First-principles data

[DFT-HSE06] triclinic La18Ir3CoNi2 [P-1], external pressure of 6 GPa: computed band gap = 0.00 eV